Calculated properties

Crystal & Space group & System & Method & Remark & Result \\
\hline
NbF2Cl2⁻ + F dissociation channel of electron attachment to an isolated NbF3Cl2 molecule & - & - & CCSD(T)//ωB97X-D3(BJ) & not checked against measurements; a large triples correction; a ground state's spin is unsure & thermochemical threshold energy at 0 K 2.97 eV \\
gaseous MoCl4(NCMe) & - & name: (acetonitrile)tetrachloromolybdenum & binary-encounter-Bethe (BEB) theory on G0W0 levels//ωB97X-D3(BJ) & not checked against measurements & peak total electron-impact ionization cross section 26.1 Å²; electron energy at the peak of the ionization cross section 70 eV \\
surface reaction SiH2I2_ad → SiHI2_ad + H_ad on Si-terminated NbSi2(10-12) in the presence of 5.2 coadsorbed I per nm² & - & in-plane cell area 1.53 nm² & rev-vdW-DF2 & the surface itself rearranges & Si-H distance in the transition state (breaking bond) 1.58 Å; magnitude of the transition state's imaginary frequency (rigid slab) 85 cm-1; net Bader charge on the adsorbate in the transition state -0.25 e; zero-point correction to the forward barrier -0.07 eV \\
Si0.5Ge0.5(100) with every Si–Ge dimer saturated by OH (on Si) and H (on Ge), adjacent dimers in a row oppositely oriented & - & Al atom (bonded to 3 Cl, and to O of the surface) of intact adsorbed AlCl3, surface coverage 0.82 nm⁻² & r²SCAN ΔSCF on r²SCAN+rVV10 geometries & not checked against measurements; one random arrangement of the alloy & core-level Al 2p3/2 binding-energy shift (relative to Al bonded to 3 Cl in gaseous AlCl3) -2.70 eV; initial-state part of the Al 2p3/2 shift (relative to Al bonded to 3 Cl in gaseous AlCl3) -1.24 eV; final-state (screening) part of the Al 2p3/2 shift (relative to Al bonded to 3 Cl in gaseous AlCl3) -1.46 eV \\
protonolysis reaction SiCl(CH3)2(OCH3)(g) + CH3OH(g) → SiCl(CH3)(OCH3)2(g) + CH4(g) & - & - & ωB97X-D3(BJ) & - & Si-C distance (reacting bond in the first reactant) 1.85 Å; Si-C Mayer bond order (reacting bond in the first reactant) 1.17; Hirshfeld charge on the Si in the first reactant 0.43 e; H-O distance (reacting bond in the second reactant) 0.96 Å; H-O Mayer bond order (reacting bond in the second reactant) 0.98 \\
solution-phase oxidation of the Si-Si linkage of SiH3-SiH3 (a molecular cluster representing silicon) by H2O2 in water & - & one-step oxidation at an etchant concentration of 1 mol/L, without further explicit waters & ωB97M-V/SMD//B3LYP-D4 & this method missed its lab check; the change with temperature is unreliable & Gibbs energy barrier at 80 °C (largest rise from the reactants or any minimum reached first) 167.2 kJ/mol; log10 of the Eyring rate per bond in s⁻¹ (80 °C, 1 mol/L of etchant) -11.9 \\
adsorbed HI on Al-terminated Ni2Al3(10-11) & - & - & rev-vdW-DF2 & this method missed its lab check on binding energies; some starts fell apart, so it may be short-lived & harmonic free energy of adsorption at 10 Pa (200 °C) 0.60 eV; harmonic free energy of adsorption at 10 Pa (300 °C) 0.81 eV; harmonic free energy of adsorption at 10 Pa (400 °C) 1.02 eV \\
SiO2 (amorphous, surface OH: 4.1 nm⁻²) & - & band of the N-C stretch of CH2 bonded to C and N (mixed with the N-C stretch of CH3 bonded to N; C-C stretch of CH3 bonded to C; the 2nd highest in wavenumber of 3 such; one mode per cell) at the reacting site before the step O-H* + O-Hf(NEtMe)3* → (O)2Hf(NEtMe)2* + HNEtMe (earlier: Hf(NEtMe)4 binds at O-H and loses NEtMe as HNEtMe), in-plane cell area of 1.5 nm² & DFT-PBEsol & one small patch, and a learned potential made the glass & mean length of the stretching bonds 1.451 Å \\
amorphous oxide with a metal composition of In:Ga:Zn = 1:3:6 & - & Zn atom (bonded to 4 O at 1.89 to 2.10 Å) (the higher in coupling of 2 such), melt-quench model no. 8, without defects & r²SCAN with semicore states & such values missed their lab check; a learned potential made the glass & quadrupole coupling C_Q of ⁶⁷Zn 32.7 MHz \\
amorphous Ga-Zn oxide (Ga:Zn = 1:2) & - & O atom (bonded to 1 Ga and 2 Zn; 3.36 Å from the defect) at an O vacancy with one H 3.9 Å away (charge -1; as H on metal; the missing O was bonded to 4 Zn; the metals nearest to the vacant site are Zn at 1.6 Å, Zn at 1.8 Å, Zn at 1.9 Å, Zn at 2.1 Å and Zn at 2.9 Å) & DFT-r2SCAN & such values missed their lab check; a learned potential made the glass; it may ionize in a larger cell; metals trap two of the electrons, and in HSE06 such forms are almost never as stable as charge +1 & quadrupole coupling C_Q of ¹⁷O 4.56 MHz; field-gradient asymmetry η 0.31 \\
gas-phase dissociative electron attachment e⁻ + Ni(CO)2(CNMe) → Ni(CO)2⁻ + CNMe & - & CNMe: methyl isocyanide & CCSD(T)//ωB97X-D3(BJ) & not checked against measurements; some of this molecule's thresholds have a large triples correction; spin-contaminated & thermochemical threshold energy at 0 K 1.29 eV \\
amorphous gallium-zinc oxide (1:1 Ga:Zn) & - & O atom (bonded to 1 Ga and 2 Zn; 3.52 Å from the defect) at interstitial H (charge +1; as a hydroxyl; nearest metals Ga at 2.4 Å, Zn at 2.7 Å, Ga at 2.8 Å, Zn at 2.8 Å and Ga at 3.4 Å) & DFT-r2SCAN & not checked against measurements; a learned potential made the glass; without the cell's charged background, about 0.2 eV higher per unit of positive charge; with the core hole its sign may differ & initial-state O 1s binding-energy shift (relative to its element's mean in the defect-free film) -0.46 eV; initial-state O 1s binding-energy shift (relative to the same atom without the defect) 0.07 eV \\
Dy2O3 & Ia-3 & Rh on Dy's site, on the 8a site with 6 O neighbours at a mean 2.28 Å & DFT-HSE06 & - & distance from the Rh atom to its nearest neighbour, O (charge -1) 2.17 Å; displacement of the Rh atom from the lattice site (charge -1) 0.00 Å; distance from the Rh atom to its nearest neighbour, O (charge -3) 2.03 Å; displacement of the Rh atom from the lattice site (charge -3) 1.24 Å; distance from the Rh atom to its nearest neighbour, O (charge -4) 2.07 Å; displacement of the Rh atom from the lattice site (charge -4) 1.40 Å \\
hydroxylated MgO(111) surface (13.1 bridging OH/nm²) & - & band of the O-H stretch of weakly hydrogen-bonded OH bonded to Hf and three Mg (the higher in wavenumber of 2 such; one mode per cell) at the reacting site after the step O-H* + Hf(NMe2)4 → O-Hf(NMe2)3* + HNMe2, in-plane cell area of 0.9 nm² & rev-vdW-DF2 & such values missed their lab check in r2SCAN+rVV10; the product may have lower forms & harmonic wavenumber 3641 cm-1 \\
the gas-phase reaction MoO2(acac)2 + cyclo[NHSiH2NHSiH2] → MoO2(NHSiH2NHSiH2OC(CH3)(CHC(O)(CH3)))(acac) & - & second reactant: a molecular model of a silazane ring of two Si; surface modeled: silicon nitride; acac: acetylacetonate & ωB97M-V//ωB97X-D3(BJ) (ωB97X-V for some structures) & not checked against measurements; another of the model's groups binds in the highest saddle, which may lie too low; a structure keeps a stray imaginary mode; part of the path wasn't followed, so the barrier may be higher & activation enthalpy at 298 K (from separated reactants, singlet path) 22.1 kJ/mol \\
near-interface Ga vacancy in a pseudomorphic Al0.5Ga0.5N/GaN(0001) heterostructure & - & 1.0-Å depth in Al0.5Ga0.5N relative to interface 2, where Al0.5Ga0.5N meets the (000-1) N-face of GaN, 4 bonds to N & DFT-HSE06 & one site in one model; one charge is only metastable; the defect moves or rebonds away from this site; this method missed its lab check & vertical level above valence band of GaN (charge +4 to +3) 0.73 eV; relaxation energy after the vertical transition (charge +4 to +3) 0.77 eV; vertical level above valence band of GaN (charge +3 to +4) -0.58 eV; relaxation energy after the vertical transition (charge +3 to +4) 0.55 eV; mass-weighted displacement ΔQ between the charge states (+4/+3) 1.8 amu^½ Å \\
diamond-cubic germanium & Fd-3m, cubic & H-Al pair (H_i–Al_Ge), at the measured lattice, charge 0, Cs symmetry, local vibrational mode: the 4th highest of 5, mainly a stretch of Ge-Al & DFT-r2SCAN & the cell may be too small & share of the mode's kinetic energy (on the defect's Al) 0.76; share of the mode's kinetic energy (on a Ge 2.42 Å from the defect's Al) 0.14; share of the mode's kinetic energy (on a Ge 2.41 Å from the defect's Al, the higher in share of 2 such) 0.04; share of the mode's kinetic energy (on a Ge 2.41 Å from the defect's Al, the lower in share of 2 such) 0.04; angle of the motion from a ⟨111⟩ direction (for the defect's Al) 21 degrees \\
α-PbO2-type TiO2 with 2 Mg for Ti and 4 Sb for Ti in 12 formula units & - & lowest arrangement found, stress-free, space group P1 & HSE06 on r²SCAN+rVV10 geometries & not checked against measurements; the α-PbO2-type cell's phonons weren't tested & calculated band gap 4.13 eV \\
monoclinic zirconium dioxide & P21/c, monoclinic & Ti-for-Zr substitution (Ti_Zr), N↑ − N↓ equivalent to 1 μB at q = -1 and 2 μB at q = -2 & DFT-HSE06 & such barriers missed their lab check, and real ones can be far lower & classical capture barrier from the configuration-coordinate curves (electron capture at charge -1) 0.13 eV \\
amorphous gallium-zinc oxide (5:1 Ga:Zn) & - & O atom (bonded to 2 Ga and 1 Zn; 2.71 Å from the defect) at an O vacancy holding one H (charge +1; as H on metal; the missing O was bonded to 3 Ga; nearest metals Ga at 1.6 Å, Ga at 1.9 Å, Ga at 2.3 Å, Ga at 3.2 Å and Ga at 3.6 Å) & DFT-r2SCAN & such values missed their lab check; a learned potential made the glass; includes a lasting rearrangement of the glass & quadrupole coupling C_Q of ¹⁷O 6.11 MHz; field-gradient asymmetry η 0.16 \\
excess Ti atom in non-crystalline Al3O3N & - & charge state +1, E_F at midgap, averaged over the lowest-energy site of each cell & DD-PBE0 on r²SCAN geometries & not checked against measurements; a learned potential made the glass & solution energy (against a free Ti atom) -3.90 eV \\
reaction MoCp2Cl2* → Mo(cyclo[CCHCHCHCH])CpCl2* + H* on Mo(110) precovered with 3.4 C2H5 per nm² & - & in-plane cell area 1.75 nm² & harmonic transition-state theory on optB88-vdW//rev-vdW-DF2 & the same calculation in rev-vdW-DF2 missed its lab check on clean surfaces' barriers; any barrier to entering the layer is left out; may be too fast, as any rise to the separated fragments isn't counted; further bonds break past the saddle & log10 of the reaction probability per collision from the gas (300 °C, if the layer doesn't block it) 0.0 \\
phosphorus vacancy near the interface of HfO2 with the In-terminated (001) surface of InP & - & 2.0 Å into the InP from interface 2, the lower cation-terminated (001) face of InP against HfO2, at a site bonded to 4 In & DFT-HSE06 & one site in one model; this method missed its lab check & effective correlation energy U (charge +2) -0.37 eV \\
amorphous HfO2 on amorphous InGaZn4O7 & - & O atom (bonded to 2 Zn at 1.97 to 2.04 Å and 1 In at 2.05 Å; 2.8 Å from the defect's centre; 5.5 Å into the amorphous InGaZn4O7 from the interface) at an O vacancy (charge +2; 5.5 Å into the amorphous InGaZn4O7 from the interface) in a stack & r²SCAN ΔSCF on HSE06 geometries & atoms' shifts narrowly missed their lab check; one small model of the interface; includes a wider rearrangement of the stack & core-level O 1s binding-energy shift (relative to the same atom without the defect) 0.49 eV \\
amorphous indium-gallium oxide (2:1 In:Ga) & - & Ga atom (bonded to 4 O; 2.45 Å from the defect) at interstitial H (charge -1; as a hydroxyl; nearest metals Ga at 2.3 Å, Ga at 2.4 Å, In at 2.6 Å, In at 2.8 Å and Ga at 3.0 Å) & DFT-r2SCAN & not checked against measurements; a learned potential made the glass; it may ionize in a larger cell; metals trap two of the electrons, and in HSE06 such forms are almost never as stable as charge +1; includes a lasting rearrangement of the glass; without the cell's charged background, about 0.2 eV higher per unit of positive charge; with the core hole its sign may differ & initial-state Ga 1s binding-energy shift (relative to its element's mean in the defect-free film) -0.03 eV; initial-state Ga 1s binding-energy shift (relative to the same atom without the defect) 0.14 eV \\
amorphous In-Ga-Zn oxide (In:Ga:Zn = 2:3:1) & - & O atom (neighbours Ga at 1.84 Å (which has 4 O), Ga at 1.91 Å (5 O), In at 2.22 Å (5 O); 2.49 Å from the defect) at an O vacancy (charge 0; the missing O was bonded to 1 In and 2 Ga; nearest metals Ga at 1.5 Å, In at 1.9 Å, Ga at 2.4 Å, Ga at 3.3 Å and Ga at 3.7 Å), 1 eV broadening, energy scale calibrated to ZnO's measured peak & r²SCAN with a full core hole & not checked against measurements; a learned potential made the glass & peak cross-section of the O K-edge absorption (1st of 3 peaks) 1.13 Mb; peak cross-section of the O K-edge absorption (2nd of 3 peaks) 0.82 Mb; peak cross-section of the O K-edge absorption (3rd of 3 peaks) 0.73 Mb \\
IGZO & P2/m, monoclinic & vacancy-Si pair (V_In–Si_Ga), with an ordered cation distribution, In sublattice site surrounded by 6 O at 2.19 Å on average, net spin moment 1 μB when the charge is -1 and 0 μB when it is -2 & HISS + one-dimensional multiphonon theory with HSE06 coupling & such values missed their lab check badly, and real capture can be far faster & direct multiphonon capture cross-section at 300 K (electron capture at charge -1) 1e-18 cm² \\
Ru(0001), with a full layer of H in fcc hollows & - & N atom (in a molecule with no bond to the surface; bonded to H, C and N) of intact adsorbed benzotriazole, coverage 0.99 per nm² & RPBE ΔSCF on r²SCAN+rVV10 geometries & not checked against measurements; a charge-transfer final state, so the main line may lie higher & core-level N 1s binding-energy shift (relative to N bonded to H, C and N in gaseous benzotriazole, after adding the adsorbate-free surface's work function) -1.33 eV \\
reaction EtCpH* → (EtCp)* + H* on Ni/Si-terminated NiSi(111) precovered with 1.9 (EtCp) per nm² & - & 1.54 nm² cell, EtCpH: 1-ethylcyclopentadiene & rev-vdW-DF2 & - & C-H distance in the transition state (breaking bond) 1.43 Å; magnitude of the transition state's imaginary frequency (rigid slab) 633 cm-1; net Bader charge on the adsorbate in the transition state -1.62 e; zero-point correction to the forward barrier -0.17 eV \\
reaction Ir(MeCp)(chd)* → Ir(chd)* + (MeCp)* on Ir(211) precovered with 1.6 (MeCp) per nm² & - & 1.82 nm² cell, chd: 1,3-cyclohexadiene & rev-vdW-DF2 & - & Ir-C distance in the transition state (breaking bond) 2.46 Å; magnitude of the transition state's imaginary frequency (rigid slab) 83 cm-1; net Bader charge on the adsorbate in the transition state -0.08 e; zero-point correction to the forward barrier 0.01 eV \\
an O vacancy with added H near the interface of Al2O3 on GaN(0001) & - & 1.1 Å into the amorphous Al2O3 from interface 1, the Ga face, (0001), of GaN against Al2O3 & TASK & one site in one model; the passivant doesn't stay bonded at the defect; includes a wider rearrangement of the stack; the same calculation in HSE06 missed its lab check & transition level above valence band of GaN (+3/+1) 0.50 eV \\
the reactant complex of the gas-phase abstraction Hf(CH3O)4 + OH → Hf(CH3O)3(HCHO) + H2O & - & doublet & PBE0-D3(BJ)//ωB97X-D3(BJ) & not checked against measurements & enthalpy at 298 K relative to the separated reactants -92.2 kJ/mol \\